Within r2SCAN+rVV10, rhombohedral ZrSrAs2 in R-3m is found to have a L* value of 68, an a* coordinate in CIELAB color space of 5, a CIE 1976 b* coordinate of 17 and a CIELAB chroma C* of 18.
Ti4CAs2P in P-3m1 was studied in DFT-r2SCAN, where its L* value equals 76, its a* coordinate in CIELAB color space equals 1, its CIE 1976 b* coordinate equals 4 and its CIELAB chroma C* equals 4.
tetragonal Zn2PdZr3 in P4mm was studied in DFT-r2SCAN, where its L* value equals 79, its a* coordinate in CIELAB color space equals -2, its CIE 1976 b* coordinate equals 0.00 and its CIELAB chroma C* equals 2.
hexagonal Zn15Ti in P-6m2 was studied in DFT-r2SCAN, where its L* value equals 88, its a* coordinate in CIELAB color space equals -1, its CIE 1976 b* coordinate equals 0.00 and its CIELAB chroma C* equals 1.
CoGaGe in Pnma was studied in DFT-r2SCAN, where its L* value equals 73, its a* coordinate in CIELAB color space equals 1, its CIE 1976 b* coordinate equals 2 and its CIELAB chroma C* equals 3.
trigonal Cu2SrBaSb2 in P-3m1 was studied in r2SCAN+rVV10, where its L* value equals 75, its a* coordinate in CIELAB color space equals -4, its CIE 1976 b* coordinate equals 6 and its CIELAB chroma C* equals 7.
trigonal InPd4Ba2Ge in P-3m1 was studied in DFT-r2SCAN, where its L* value equals 73, its a* coordinate in CIELAB color space equals 1, its CIE 1976 b* coordinate equals 1 and its CIELAB chroma C* equals 1.
Within r2SCAN+rVV10, orthorhombic Y4AsTe3 in Cmmm is found to have a L* value of 52, an a* coordinate in CIELAB color space of 3, a CIE 1976 b* coordinate of -5 and a CIELAB chroma C* of 5.
Within DFT-r2SCAN, tetragonal Al3Ga4ZnSr2 in P-4m2 is found to have a L* value of 80, an a* coordinate in CIELAB color space of -1, a CIE 1976 b* coordinate of -3 and a CIELAB chroma C* of 3.
Within DFT-r2SCAN, Mg4Pt in Pbam is found to have a L* value of 91, an a* coordinate in CIELAB color space of -1, a CIE 1976 b* coordinate of 6 and a CIELAB chroma C* of 6.
Within DFT-r2SCAN, orthorhombic InRuMg2 in Imm2 is found to have a L* value of 75, an a* coordinate in CIELAB color space of -1, a CIE 1976 b* coordinate of -1 and a CIELAB chroma C* of 1.
Within DFT-r2SCAN, monoclinic Ag6Pd2Mg in C2/m is found to have a L* value of 83, an a* coordinate in CIELAB color space of 6, a CIE 1976 b* coordinate of 8 and a CIELAB chroma C* of 11.
Within DFT-r2SCAN, cubic RuCoMg2La6 in Fm-3m is found to have a L* value of 79, an a* coordinate in CIELAB color space of -2, a CIE 1976 b* coordinate of 12 and a CIELAB chroma C* of 12.
Within DFT-r2SCAN, LaAlGe2 in Cmcm is found to have a L* value of 81, an a* coordinate in CIELAB color space of 0.00, a CIE 1976 b* coordinate of 0.00 and a CIELAB chroma C* of 0.00.
Within DFT-r2SCAN, tetragonal AlAu14Ag in P4/mmm is found to have a L* value of 85, an a* coordinate in CIELAB color space of 13, a CIE 1976 b* coordinate of 23 and a CIELAB chroma C* of 27.
tetragonal MoNb4Si3 in I4/mcm was studied in DFT-r2SCAN, where its L* value equals 80, its a* coordinate in CIELAB color space equals 1, its CIE 1976 b* coordinate equals 3 and its CIELAB chroma C* equals 3.
Within DFT-r2SCAN, orthorhombic AuAg3Mg in Cmcm is found to have a L* value of 95, an a* coordinate in CIELAB color space of -4, a CIE 1976 b* coordinate of 16 and a CIELAB chroma C* of 16.
Within DFT-r2SCAN, WCrFeAl in F-43m is found to have a L* value of 80, an a* coordinate in CIELAB color space of 0.00, a CIE 1976 b* coordinate of -1 and a CIELAB chroma C* of 1.
tetragonal Zn5PtPd4 in P4/mmm was studied in DFT-r2SCAN, where its L* value equals 80, its a* coordinate in CIELAB color space equals 1, its CIE 1976 b* coordinate equals 7 and its CIELAB chroma C* equals 7.
orthorhombic IrRhCr2 in Cmmm was studied in DFT-r2SCAN, where its L* value equals 82, its a* coordinate in CIELAB color space equals 1, its CIE 1976 b* coordinate equals 3 and its CIELAB chroma C* equals 3.
Within DFT-r2SCAN, LaCu2Al3 in Cmcm is found to have a L* value of 80, an a* coordinate in CIELAB color space of 2, a CIE 1976 b* coordinate of 0.00 and a CIELAB chroma C* of 2.
monoclinic Au3RhMg2 in Pm was studied in DFT-r2SCAN, where its L* value equals 81, its a* coordinate in CIELAB color space equals 0.00, its CIE 1976 b* coordinate equals 0.00 and its CIELAB chroma C* equals 0.00.
Within DFT-r2SCAN, monoclinic Zn3Cu8 in C2/m is found to have a L* value of 92, an a* coordinate in CIELAB color space of 1, a CIE 1976 b* coordinate of 29 and a CIELAB chroma C* of 29.
tetragonal RhCaAs2 in I4/mmm was studied in DFT-r2SCAN, where its L* value equals 76, its a* coordinate in CIELAB color space equals -1, its CIE 1976 b* coordinate equals -1 and its CIELAB chroma C* equals 2.